Calculated properties

We ran PET-MAD-S 1.6 (machine-learned potential) on Sr6AlInO2 in Fm-3m (under biaxial strain of +1.5% in the (001) plane) and found that its volume is 28.7 Å³/atom.